DFT results

* clean (100) surface of TiN, ZrCl4 adsorbed on a full inhibitor layer of aniline (bound by aniline → C6H6N* + ½ H2; 4.5 per nm²), A = 1.78 nm² per cell: r2SCAN+rVV10 (remark: not checked against measurements) adsorption energy of the intact molecule, negative when bound -0.42 eV
* SiO2(101) (α-cristobalite, OCH3 coverage 4.9 nm⁻²), MoOCl4 adsorbed, A = 1.63 nm² per cell: r2SCAN+rVV10 (remark: not checked against measurements) adsorption energy of the intact molecule, negative when bound -0.73 eV
* a-HfO2 (6.7 OH/nm²), trichloro(cyclopentadienyl)hafnium adsorbed on a full inhibitor layer of acetylacetone (enol) (bound by Hacac + OH* → C5H7O2* + H2O; 3.3 per nm²), A = 1.19 nm² per cell: r2SCAN+rVV10 (remark: not checked against measurements; one patch of a glass that a learned potential made) adsorption energy of the intact molecule, negative when bound -0.58 eV